Relaxed structures from a DFT study of these cases:
- an O vacancy with added S near the interface of SiO2 on the polar faces of 4H-SiC
- an O vacancy near the interface of SiO2 on the polar faces of 4H-SiC

They can include metastable forms and reference structures, such as a clean host or a free molecule. Learned potentials proposed many of the starting structures, and made any amorphous part.

A periodic cell (C91H8O62SSi120, charge -1, net moment 1 μB), relaxed in r2SCAN:
282
Lattice="11.0972 0 0 -0.4268 11.089 0 -0.8096 0.6209 25.9901" pbc="T T T"
C 4.063 4.633 0.503
C 4.932 1.633 0.639
C 3.173 7.621 0.629
C 7.965 1.04 0.732
C 0.976 5.296 0.728
C 6.164 6.856 0.696
C 8.282 9.019 0.701
C 10.855 0.1 0.761
C 1.892 2.377 0.752
C 10.017 3.049 0.78
C 7.034 3.885 0.772
C 9.183 6.059 0.815
C 0.186 8.28 0.801
C 5.306 9.809 0.779
C 2.32 10.555 0.756
Si 3.63 2.894 1.233
Si 2.761 5.848 1.175
Si 6.595 2.171 1.344
Si 5.738 5.122 1.296
Si 4.882 8.077 1.335
Si 1.897 8.812 1.341
Si 7.038 10.314 1.271
Si 1.46 0.657 1.379
Si 0.609 3.568 1.383
Si 8.739 4.309 1.386
Si -0.224 6.578 1.437
Si 7.856 7.314 1.354
Si 9.986 9.49 1.379
Si 4.036 11.039 1.356
Si 9.642 1.357 1.492
C 2.753 5.828 3.124
C 6.593 2.136 3.228
C 3.619 2.885 3.161
C 5.73 5.098 3.193
C 7.876 7.304 3.234
C 4.879 8.059 3.215
C 1.907 8.789 3.228
C 7.036 10.294 3.188
C 4.037 11.024 3.235
C 1.471 0.652 3.257
C 9.602 1.375 3.325
C 0.62 3.596 3.257
C 8.736 4.34 3.258
C -0.222 6.559 3.286
C 10.001 9.508 3.258
Si 5.31 3.37 3.834
Si 2.338 4.11 3.82
Si 4.449 6.326 3.817
Si 1.498 7.052 3.848
Si 6.591 8.555 3.832
Si 6.175 0.411 3.854
Si 3.185 1.162 3.852
Si 0.21 1.88 3.908
Si 8.297 2.612 3.886
Si 10.448 4.827 3.887
Si 7.438 5.576 3.852
Si 9.583 7.788 3.885
Si 3.609 9.292 3.86
Si 0.622 10.01 3.875
Si 8.725 10.738 3.891
C 6.168 0.39 5.749
C 5.311 3.352 5.739
C 2.342 4.097 5.732
C 7.441 5.567 5.744
C 4.452 6.314 5.725
C 1.492 7.045 5.744
C 6.59 8.536 5.734
C 3.183 1.144 5.756
C 0.199 1.871 5.787
C 8.295 2.605 5.766
C 10.441 4.822 5.767
C 9.583 7.779 5.768
C 3.607 9.274 5.755
C 0.621 10.002 5.77
C 8.724 10.728 5.774
Si 1.48 0.643 6.396
Si 9.578 1.369 6.381
Si 6.585 2.111 6.373
Si 3.611 2.865 6.382
Si 0.639 3.602 6.378
Si 8.726 4.333 6.37
Si 5.729 5.083 6.358
Si 2.76 5.816 6.379
Si -0.216 6.55 6.369
Si 7.864 7.298 6.36
Si 4.884 8.038 6.366
Si 1.907 8.769 6.383
Si 10.011 9.505 6.392
Si 7.014 10.251 6.389
Si 4.036 10.997 6.384
C 5.728 5.086 8.246
C -0.212 6.555 8.248
C 7.863 7.303 8.239
C 1.477 0.647 8.287
C 9.577 1.368 8.257
C 6.581 2.103 8.259
C 3.613 2.863 8.286
C 0.644 3.603 8.26
C 8.731 4.331 8.251
C 2.76 5.816 8.282
C 4.887 8.036 8.264
C 1.907 8.768 8.276
C 10.013 9.511 8.277
C 7.016 10.253 8.283
C 4.034 10.996 8.284
Si 6.993 3.834 8.84
Si 9.164 6.086 8.831
Si 7.874 0.893 8.908
Si 4.882 1.628 8.934
Si 1.91 2.376 8.923
Si 10.04 3.083 8.854
Si 4.035 4.585 8.921
Si 1.055 5.321 8.913
Si 6.165 6.805 8.891
Si 3.19 7.54 8.916
Si 0.198 8.275 8.899
Si 8.3 9.018 8.895
Si 5.309 9.756 8.913
Si 2.326 10.496 8.904
Si -0.665 11.241 8.904
C 10.053 3.072 10.718
C 6.988 3.826 10.696
C 9.166 6.089 10.683
C 7.879 0.898 10.822
C 1.91 2.385 10.834
C 4.04 4.587 10.832
C 1.056 5.318 10.829
C 6.17 6.802 10.794
C 3.194 7.543 10.827
C 0.193 8.267 10.79
C 8.303 9.013 10.786
C 5.309 9.754 10.818
C 2.314 10.496 10.788
C -0.67 11.247 10.798
C 4.879 1.626 10.862
Si 8.735 4.328 11.117
Si 1.468 0.649 11.408
Si 6.603 2.139 11.444
Si 5.772 5.065 11.406
Si -0.256 6.535 11.408
Si 7.89 7.271 11.393
Si 1.892 8.772 11.417
Si 10.015 9.513 11.396
Si 7.029 10.243 11.416
Si 4.006 10.967 11.446
Si 9.589 1.399 11.452
Si 3.603 2.878 11.503
Si 0.606 3.596 11.466
Si 2.769 5.82 11.467
Si 4.903 8.031 11.471
C 8.74 4.305 12.845
C 1.471 0.647 13.268
C 5.818 5.045 13.294
C -0.28 6.502 13.315
C 7.912 7.236 13.291
C 1.868 8.762 13.292
C 10.018 9.526 13.271
C 7.038 10.233 13.293
C 3.993 10.944 13.343
C 9.582 1.421 13.433
C 6.622 2.148 13.393
C 0.568 3.598 13.427
C 2.788 5.832 13.381
C 4.921 8.018 13.426
C 3.581 2.894 13.473
Si 7.638 5.407 13.818
Si 6.17 0.381 13.869
Si 8.36 2.843 13.902
Si 10.199 4.764 13.87
Si 1.422 7.042 13.918
Si 9.604 7.784 13.864
Si 0.616 10.015 13.891
Si 8.73 10.744 13.926
Si 3.158 1.119 13.955
Si 0.22 1.844 13.993
Si 5.344 3.375 13.977
Si 4.56 6.26 13.961
Si 6.67 8.487 13.963
Si 3.544 9.176 14.029
Si 2.247 4.173 14.066
C 8.722 4.373 15.17
H 1.267 7.105 15.37
O 9.57 7.926 15.505
O 0.665 10.191 15.543
O 2.931 1.029 15.59
O 5.509 3.559 15.618
O 4.802 6.093 15.6
O 7.023 8.47 15.591
O 3.233 8.84 15.627
O 8.728 10.482 15.56
O 0.404 1.633 15.663
O 2 4.492 15.689
S 5.33 10.957 15.842
Si 8.489 8.971 16.135
Si 1.519 0.529 16.223
H 8.703 4.418 16.256
Si 5.176 4.827 16.565
H 10.442 1.8 17.103
Si 2.412 5.129 17.132
Si 3.101 8.277 17.145
O 2.545 6.745 17.191
O 7.527 1.878 17.4
Si 6.291 0.858 17.537
O 3.863 4.492 17.452
O 6.245 5.153 17.737
O 8.676 8.977 17.718
O 4.591 8.417 17.768
O 1.225 11.499 17.828
O 10.102 1.648 17.999
O 4.98 1.695 17.993
O 2.087 9.107 18.111
O 1.477 4.603 18.349
Si 8.702 2.268 18.451
O 6.148 10.623 18.46
O 8.788 3.885 18.591
O 8.923 6.569 18.788
Si 5.54 9.154 18.842
Si 8.336 8.065 19.003
Si 1.455 10.337 18.962
O 6.726 8.107 19.169
Si 5.825 5.102 19.345
Si 4.479 2.319 19.395
O 2.892 2.604 19.405
Si 8.68 5.169 19.572
O 0.024 10.039 19.643
Si 1.808 3.756 19.705
H 4.833 6.118 19.685
O 8.218 1.572 19.829
O 5.3 3.638 19.775
O 0.431 3.099 20.248
O 7.192 5.29 20.192
O 4.665 9.462 20.151
O 2.428 10.706 20.23
O 8.982 8.711 20.32
O 4.872 1.18 20.466
O 9.742 4.977 20.768
Si 10.078 9.767 20.848
Si 3.962 10.761 20.8
O 2.39 4.714 20.904
Si 8.673 1.24 21.34
Si -0.57 3.699 21.387
O 9.295 11.091 21.354
O 9.475 2.568 21.824
O 1.03 6.758 21.768
O -0.246 9.076 22.09
O 7.331 0.939 22.214
Si 1.637 5.317 22.213
O 4.483 10.663 22.332
O 0.399 4.291 22.563
Si 0.171 7.687 22.78
Si 5.617 11.546 23.111
O 9.946 6.837 23.217
O 2.538 5.587 23.523
O 5.237 1.622 23.848
O 8.853 4.463 24.092
O 1.121 7.949 24.065
O 4.044 3.71 24.198
O 9.779 2.029 24.329
O 5.091 5.984 24.311
O 3.93 8.168 24.27
O 6.665 8.264 24.265
O 2.398 10.114 24.334
O 8.712 10.374 24.324
O 6.176 10.683 24.338
O 0.004 11.228 24.331
O 2.624 1.571 24.352
Si 9.589 5.89 24.477
Si 3.675 5.193 24.618
Si 4.06 2.221 24.755
Si 5.323 7.511 24.823
Si 2.442 8.562 24.78
Si 7.321 9.673 24.845
Si 1.504 11.312 24.909
Si 9.64 11.618 24.895
Si 8.808 3.126 25.049
O 7.454 2.148 25.319
O -0.093 5.682 25.282
O 8.533 6.762 25.353
H 1.001 3.009 25.647
H 6.26 4.494 25.668
H -0.645 8.854 25.696
H 4.461 10.439 25.678

A periodic cell (C91H8O62SSi120), relaxed in r2SCAN:
282
Lattice="11.0972 0 0 -0.4268 11.089 0 -0.8096 0.6209 25.9901" pbc="T T T"
C 4.062 4.628 0.508
C 4.93 1.629 0.643
C 3.171 7.613 0.629
C 7.963 1.031 0.729
C 0.972 5.292 0.726
C 6.16 6.853 0.697
C 8.279 9.014 0.701
C 10.852 0.097 0.763
C 1.887 2.371 0.754
C 10.016 3.041 0.784
C 7.034 3.878 0.772
C 9.182 6.055 0.816
C 0.184 8.276 0.8
C 5.304 9.804 0.779
C 2.319 10.548 0.756
Si 3.625 2.889 1.232
Si 2.754 5.843 1.171
Si 6.597 2.163 1.341
Si 5.74 5.119 1.292
Si 4.879 8.073 1.331
Si 1.896 8.805 1.34
Si 7.035 10.309 1.264
Si 1.46 0.649 1.375
Si 0.607 3.568 1.379
Si 8.738 4.304 1.388
Si -0.225 6.573 1.434
Si 7.854 7.309 1.352
Si 9.985 9.485 1.376
Si 4.034 11.032 1.356
Si 9.635 1.352 1.49
C 2.751 5.827 3.124
C 6.595 2.135 3.229
C 3.62 2.884 3.159
C 5.73 5.096 3.191
C 7.876 7.303 3.233
C 4.879 8.056 3.214
C 1.905 8.789 3.228
C 7.035 10.296 3.186
C 4.035 11.021 3.235
C 1.469 0.653 3.255
C 9.603 1.372 3.324
C 0.62 3.594 3.257
C 8.736 4.34 3.26
C -0.222 6.556 3.286
C 10.001 9.504 3.256
Si 5.31 3.37 3.837
Si 2.341 4.11 3.819
Si 4.449 6.324 3.82
Si 1.497 7.055 3.848
Si 6.592 8.555 3.833
Si 6.172 0.412 3.855
Si 3.185 1.163 3.852
Si 0.211 1.88 3.915
Si 8.299 2.615 3.885
Si 10.445 4.827 3.888
Si 7.439 5.577 3.852
Si 9.582 7.787 3.886
Si 3.607 9.29 3.86
Si 0.62 10.01 3.875
Si 8.727 10.734 3.893
C 6.17 0.397 5.748
C 5.313 3.361 5.739
C 2.343 4.106 5.731
C 7.442 5.574 5.743
C 4.454 6.322 5.725
C 1.494 7.052 5.744
C 6.591 8.545 5.732
C 3.184 1.153 5.754
C 0.201 1.878 5.789
C 8.297 2.611 5.765
C 10.443 4.829 5.767
C 9.585 7.786 5.768
C 3.608 9.283 5.755
C 0.623 10.01 5.769
C 8.725 10.735 5.773
Si 1.481 0.65 6.397
Si 9.579 1.375 6.382
Si 6.586 2.118 6.373
Si 3.613 2.873 6.383
Si 0.64 3.609 6.38
Si 8.728 4.34 6.371
Si 5.73 5.09 6.36
Si 2.763 5.823 6.381
Si -0.216 6.557 6.37
Si 7.865 7.305 6.361
Si 4.885 8.045 6.367
Si 1.908 8.776 6.384
Si 10.012 9.511 6.394
Si 7.016 10.257 6.39
Si 4.037 11.006 6.385
C 8.731 4.334 8.249
C 5.727 5.089 8.244
C -0.212 6.558 8.246
C 7.863 7.307 8.236
C 1.477 0.65 8.285
C 9.577 1.37 8.254
C 6.581 2.106 8.256
C 3.613 2.865 8.283
C 0.645 3.607 8.259
C 2.76 5.819 8.28
C 4.887 8.039 8.262
C 1.907 8.772 8.273
C 10.013 9.513 8.276
C 7.016 10.256 8.281
C 4.034 10.998 8.281
Si 6.993 3.836 8.84
Si 9.164 6.089 8.83
Si 7.874 0.896 8.91
Si 4.882 1.631 8.933
Si 1.91 2.379 8.924
Si 10.04 3.084 8.853
Si 4.034 4.587 8.921
Si 1.055 5.324 8.915
Si 6.165 6.807 8.892
Si 3.189 7.543 8.918
Si 0.198 8.276 8.899
Si 8.3 9.02 8.896
Si 5.309 9.758 8.915
Si 2.325 10.498 8.905
Si -0.665 11.243 8.905
C 10.053 3.07 10.716
C 6.985 3.824 10.694
C 9.165 6.09 10.679
C 7.877 0.896 10.819
C 1.907 2.384 10.832
C 4.039 4.586 10.831
C 1.055 5.318 10.828
C 6.168 6.802 10.792
C 3.193 7.542 10.826
C 0.191 8.267 10.789
C 8.302 9.012 10.785
C 5.308 9.754 10.816
C 2.312 10.495 10.786
C -0.672 11.248 10.797
C 4.877 1.627 10.861
Si 8.734 4.327 11.113
Si 1.468 0.649 11.409
Si 6.604 2.137 11.445
Si 5.771 5.066 11.405
Si -0.256 6.535 11.408
Si 7.888 7.27 11.393
Si 1.891 8.772 11.418
Si 10.014 9.514 11.398
Si 7.028 10.243 11.417
Si 4.004 10.967 11.448
Si 9.585 1.399 11.453
Si 3.6 2.878 11.505
Si 0.606 3.597 11.466
Si 2.768 5.82 11.47
Si 4.902 8.032 11.472
C 8.74 4.309 12.838
C 1.469 0.651 13.266
C 5.817 5.048 13.29
C -0.281 6.505 13.314
C 7.91 7.239 13.289
C 1.867 8.766 13.291
C 10.017 9.528 13.269
C 7.037 10.236 13.291
C 3.991 10.946 13.341
C 9.581 1.423 13.431
C 6.622 2.15 13.39
C 0.567 3.601 13.426
C 2.789 5.835 13.38
C 4.921 8.021 13.424
C 3.582 2.897 13.471
Si 7.638 5.409 13.813
Si 6.167 0.383 13.871
Si 8.36 2.849 13.893
Si 10.197 4.766 13.866
Si 1.423 7.047 13.92
Si 9.603 7.787 13.867
Si 0.615 10.019 13.892
Si 8.729 10.745 13.927
Si 3.157 1.122 13.956
Si 0.219 1.847 13.997
Si 5.345 3.378 13.982
Si 4.561 6.264 13.964
Si 6.669 8.491 13.966
Si 3.543 9.178 14.032
Si 2.247 4.177 14.068
C 8.721 4.378 15.163
H 1.266 7.111 15.371
O 9.568 7.929 15.504
O 0.665 10.195 15.54
O 2.928 1.034 15.588
O 5.517 3.564 15.617
O 4.808 6.095 15.599
O 7.022 8.475 15.591
O 3.232 8.838 15.626
O 8.727 10.485 15.559
O 0.403 1.636 15.662
O 1.992 4.497 15.686
S 5.318 10.968 15.839
Si 8.489 8.975 16.139
Si 1.518 0.531 16.227
H 8.701 4.421 16.25
Si 5.178 4.83 16.569
H 10.451 1.808 17.117
Si 2.41 5.129 17.135
Si 3.1 8.276 17.148
O 2.544 6.744 17.187
O 7.54 1.87 17.392
O 3.861 4.488 17.444
Si 6.301 0.855 17.54
O 6.245 5.157 17.739
O 8.679 8.978 17.719
O 4.59 8.418 17.767
O 1.226 11.501 17.829
O 10.11 1.648 18.01
O 4.991 1.693 17.998
O 2.085 9.108 18.108
O 1.479 4.599 18.352
Si 8.706 2.267 18.452
O 6.157 10.616 18.452
O 8.787 3.884 18.586
O 8.93 6.568 18.784
Si 5.545 9.149 18.84
Si 8.339 8.062 19.002
Si 1.456 10.337 18.963
O 6.729 8.1 19.165
Si 5.83 5.105 19.349
Si 4.488 2.319 19.398
O 2.901 2.603 19.406
Si 8.684 5.168 19.568
O 0.025 10.041 19.646
Si 1.813 3.751 19.706
H 4.834 6.117 19.69
O 8.214 1.573 19.83
O 5.308 3.638 19.776
O 7.199 5.292 20.193
O 4.675 9.463 20.152
O 2.432 10.704 20.228
O 0.438 3.091 20.252
O 8.983 8.707 20.32
O 4.878 1.179 20.471
O 9.747 4.972 20.763
Si 10.076 9.767 20.847
Si 3.966 10.76 20.798
O 2.391 4.71 20.908
Si 8.672 1.24 21.338
Si -0.568 3.694 21.384
O 9.292 11.088 21.358
O 9.476 2.566 21.827
O 1.031 6.758 21.771
O -0.25 9.076 22.094
O 7.333 0.938 22.22
Si 1.634 5.314 22.211
O 4.48 10.661 22.335
O 0.395 4.291 22.566
Si 0.166 7.685 22.776
Si 5.617 11.541 23.107
O 9.942 6.834 23.218
O 2.533 5.585 23.528
O 5.242 1.615 23.857
O 8.842 4.46 24.101
O 1.112 7.945 24.07
O 4.04 3.704 24.208
O 9.785 2.027 24.333
O 5.091 5.975 24.319
O 3.927 8.157 24.271
O 6.666 8.255 24.27
O 2.401 10.107 24.341
O 8.713 10.367 24.332
O 6.174 10.677 24.34
O 0.004 11.22 24.334
O 2.624 1.565 24.359
Si 9.586 5.886 24.473
Si 3.672 5.189 24.614
Si 4.062 2.214 24.753
Si 5.322 7.505 24.82
Si 2.438 8.552 24.773
Si 7.319 9.668 24.841
Si 1.503 11.305 24.905
Si 9.639 11.614 24.891
Si 8.809 3.12 25.047
O 7.459 2.135 25.323
O -0.096 5.671 25.284
O 8.532 6.757 25.357
H 0.996 3.002 25.649
H 6.258 4.489 25.668
H -0.646 8.849 25.695
H 4.459 10.433 25.677

A periodic cell (C91H8O62SSi120, charge +2), relaxed in r2SCAN:
282
Lattice="11.0972 0 0 -0.4268 11.089 0 -0.8096 0.6209 25.9901" pbc="T T T"
C 4.058 4.635 0.492
C 4.926 1.636 0.628
C 3.171 7.621 0.61
C 10.852 0.103 0.745
C 7.965 1.039 0.704
C 1.884 2.379 0.737
C 0.965 5.294 0.696
C 6.162 6.859 0.68
C 8.28 9.021 0.684
C 2.317 10.557 0.737
C 10.013 3.045 0.766
C 7.029 3.883 0.754
C 9.186 6.056 0.786
C 0.186 8.284 0.782
C 5.302 9.812 0.761
Si 3.621 2.9 1.216
Si 2.753 5.857 1.154
Si 7.03 10.319 1.243
Si 6.588 2.171 1.323
Si 5.734 5.129 1.273
Si 7.848 7.326 1.336
Si 4.876 8.083 1.312
Si 1.898 8.818 1.323
Si 4.03 11.042 1.338
Si 1.457 0.657 1.357
Si 0.599 3.572 1.364
Si 8.732 4.308 1.37
Si -0.227 6.592 1.422
Si 9.981 9.497 1.359
Si 9.633 1.359 1.474
C 3.619 2.89 3.145
C 2.748 5.834 3.108
C 1.469 0.66 3.24
C 6.596 2.139 3.212
C 0.619 3.601 3.243
C 8.735 4.346 3.243
C 5.729 5.101 3.175
C 7.878 7.307 3.216
C 4.879 8.062 3.197
C 1.906 8.796 3.212
C 10.002 9.511 3.241
C 7.036 10.302 3.168
C 4.035 11.027 3.22
C 9.603 1.378 3.31
C -0.221 6.561 3.269
Si 6.169 0.419 3.841
Si 3.184 1.171 3.838
Si 5.307 3.378 3.823
Si 2.339 4.118 3.805
Si 7.435 5.584 3.838
Si 4.447 6.332 3.806
Si 1.498 7.067 3.836
Si 6.589 8.564 3.817
Si 3.606 9.3 3.846
Si 0.209 1.887 3.902
Si 8.297 2.623 3.871
Si 10.442 4.834 3.874
Si 9.58 7.799 3.874
Si 0.62 10.02 3.862
Si 8.725 10.743 3.878
C 6.172 0.402 5.734
C 3.186 1.159 5.741
C 5.314 3.365 5.724
C 2.344 4.111 5.718
C 7.443 5.58 5.729
C 4.455 6.327 5.71
C 1.495 7.059 5.73
C 6.592 8.55 5.716
C 3.61 9.289 5.74
C 0.202 1.885 5.777
C 8.298 2.617 5.752
C 10.444 4.835 5.753
C 9.587 7.792 5.754
C 0.625 10.016 5.756
C 8.727 10.741 5.76
Si 5.731 5.093 6.347
Si 7.867 7.31 6.348
Si 1.485 0.654 6.387
Si 9.583 1.381 6.371
Si 6.588 2.121 6.362
Si 3.615 2.876 6.372
Si 0.642 3.613 6.37
Si 8.73 4.344 6.359
Si 2.765 5.827 6.369
Si -0.213 6.562 6.359
Si 4.887 8.049 6.355
Si 1.911 8.781 6.373
Si 10.016 9.517 6.383
Si 7.019 10.262 6.378
Si 4.04 11.01 6.373
C 9.579 1.376 8.245
C 6.582 2.111 8.244
C 0.646 3.613 8.25
C 8.732 4.34 8.237
C 5.727 5.095 8.232
C -0.21 6.564 8.235
C 7.864 7.313 8.223
C 4.888 8.045 8.249
C 1.478 0.657 8.276
C 3.614 2.872 8.272
C 2.761 5.826 8.268
C 1.909 8.779 8.262
C 10.015 9.52 8.265
C 7.017 10.262 8.268
C 4.035 11.005 8.269
Si 10.043 3.089 8.847
Si 6.995 3.84 8.83
Si 9.167 6.095 8.82
Si 7.877 0.9 8.901
Si 4.885 1.635 8.926
Si 1.913 2.384 8.919
Si 4.037 4.59 8.913
Si 1.058 5.329 8.909
Si 6.167 6.811 8.882
Si 3.192 7.547 8.909
Si 0.202 8.281 8.892
Si 8.303 9.025 8.886
Si 5.311 9.762 8.904
Si 2.33 10.502 8.897
Si -0.66 11.248 8.899
C 10.056 3.075 10.711
C 6.985 3.831 10.682
C 9.167 6.097 10.668
C 7.88 0.903 10.809
C 1.909 2.393 10.824
C 4.04 4.593 10.821
C 1.056 5.325 10.819
C 6.169 6.809 10.78
C 3.194 7.549 10.815
C 0.192 8.273 10.779
C 8.304 9.017 10.775
C 5.309 9.761 10.803
C 2.314 10.502 10.778
C -0.669 11.255 10.789
C 4.879 1.635 10.853
Si 8.729 4.34 11.106
Si 1.469 0.659 11.406
Si 6.605 2.146 11.439
Si 5.769 5.076 11.399
Si -0.257 6.543 11.405
Si 7.885 7.279 11.388
Si 1.89 8.781 11.415
Si 10.013 9.523 11.395
Si 7.026 10.253 11.408
Si 4.008 10.976 11.443
Si 9.585 1.407 11.454
Si 3.6 2.888 11.504
Si 0.607 3.607 11.466
Si 2.767 5.829 11.467
Si 4.9 8.041 11.468
C 8.75 4.308 12.83
C 1.474 0.656 13.259
C 5.823 5.052 13.28
C -0.278 6.509 13.307
C 7.916 7.238 13.28
C 1.869 8.771 13.283
C 10.02 9.531 13.262
C 7.043 10.235 13.279
C 3.991 10.952 13.337
C 9.587 1.426 13.428
C 6.627 2.157 13.383
C 0.571 3.607 13.415
C 2.792 5.841 13.372
C 4.924 8.026 13.414
C 3.584 2.904 13.465
Si 7.64 5.414 13.813
Si 6.173 0.396 13.862
Si 8.364 2.857 13.896
Si 10.2 4.773 13.866
Si 1.424 7.053 13.921
Si 9.605 7.793 13.868
Si 0.617 10.028 13.894
Si 8.732 10.752 13.931
Si 3.159 1.131 13.957
Si 0.227 1.856 14.001
Si 5.346 3.388 13.982
Si 4.561 6.269 13.963
Si 6.67 8.494 13.962
Si 3.54 9.182 14.037
Si 2.245 4.187 14.071
C 8.72 4.388 15.158
H 1.264 7.12 15.37
O 9.568 7.933 15.5
O 0.662 10.206 15.536
O 2.951 1.015 15.585
O 5.521 3.571 15.61
O 4.813 6.099 15.589
O 7.025 8.48 15.58
O 3.229 8.844 15.622
O 8.724 10.487 15.555
O 0.431 1.652 15.655
O 1.979 4.507 15.677
S 5.37 10.927 15.827
Si 8.492 8.977 16.145
Si 1.529 0.535 16.233
H 8.699 4.433 16.244
Si 5.175 4.835 16.569
H 10.461 1.847 17.125
Si 2.4 5.131 17.134
O 2.538 6.746 17.171
Si 3.092 8.277 17.151
O 7.514 1.876 17.387
O 3.852 4.485 17.425
Si 6.284 0.859 17.555
O 6.24 5.167 17.732
O 8.67 8.982 17.721
O 4.586 8.418 17.756
O 1.23 11.508 17.829
O 10.087 1.634 17.992
O 4.952 1.672 17.968
O 2.075 9.113 18.098
O 1.469 4.598 18.345
Si 8.693 2.27 18.443
O 6.145 10.605 18.433
O 8.783 3.886 18.567
O 8.922 6.569 18.773
Si 5.536 9.139 18.842
Si 8.333 8.06 19.006
Si 1.446 10.337 18.963
O 6.722 8.095 19.162
Si 5.827 5.098 19.346
Si 4.471 2.311 19.38
O 2.888 2.601 19.394
Si 8.68 5.168 19.557
O 0.009 10.045 19.628
O 5.311 3.62 19.739
Si 1.801 3.748 19.7
H 4.824 6.102 19.692
O 8.2 1.573 19.817
O 4.667 9.46 20.149
O 0.428 3.087 20.246
O 7.195 5.284 20.186
O 2.418 10.698 20.23
O 8.973 8.71 20.322
O 4.874 1.17 20.445
O 9.744 4.976 20.75
Si 10.066 9.776 20.836
Si 3.954 10.757 20.79
O 2.384 4.707 20.9
Si 8.664 1.246 21.326
O 9.286 11.098 21.35
Si -0.577 3.697 21.374
O 9.46 2.575 21.82
O 1.031 6.765 21.755
O -0.25 9.092 22.082
O 7.327 0.94 22.212
Si 1.624 5.318 22.195
O 4.466 10.669 22.328
O 0.381 4.301 22.56
Si 0.167 7.699 22.752
Si 5.611 11.542 23.09
O 9.939 6.848 23.198
O 2.521 5.591 23.518
O 5.246 1.615 23.856
O 8.832 4.471 24.09
O 1.107 7.955 24.056
O 4.043 3.712 24.194
O 2.617 1.579 24.346
O 9.783 2.033 24.319
O 5.091 5.979 24.307
O 3.93 8.165 24.255
O 6.678 8.25 24.26
O 2.408 10.117 24.328
O 8.714 10.369 24.317
O 6.167 10.673 24.327
O 0.003 11.222 24.318
Si 9.583 5.894 24.438
Si 3.669 5.197 24.587
Si 4.059 2.22 24.73
Si 2.438 8.559 24.745
Si 5.323 7.51 24.794
Si 7.318 9.672 24.815
Si 1.503 11.313 24.88
Si 9.639 11.617 24.865
Si 8.806 3.124 25.023
O 7.457 2.136 25.31
O -0.106 5.696 25.273
O 8.545 6.769 25.348
H 0.994 3.012 25.632
H 6.253 4.492 25.649
H -0.643 8.855 25.677
H 4.458 10.44 25.658
